When Ag<sub>3</sub>AuO<sub>2</sub> (R-3m, No. 166) is calculated with HSE06, the calculated band gap is 1.57 eV. When Hf<sub>2</sub>Ti<sub>3</sub>Ge<sub>4</sub> (P2<sub>1</sub>/c, No. 14) is calculated with r2SCAN, the average Bader charge of Hf is 1.40 e, the average Bader charge of Ti is 1.19 e and the average Bader charge of Ge is -1.60 e. We ran r2SCAN on lutetium oxyselenide (P6<sub>3</sub>/mmc, No. 194) and found that its heat of formation is -3.35 eV per atom. When K<sub>4</sub>Na<sub>2</sub>Si<sub>6</sub>O<sub>15</sub> (C2/c, No. 15) is calculated with r²SCAN shifted to the HSE06 gap, the direct absorption onset at α = 1 μm⁻¹ is 6.25 eV, the calculated energy difference ΔE (absorption onset minus band gap) is 0.26 eV, the direct absorption onset at α = 10 μm⁻¹ is 7.96 eV, the direct absorption coefficient at 589 nm is 0.00 per μm and the ideal solar conversion efficiency of a 0.5 micron thick PV cell without phonon-assisted absorption is 0.0 %.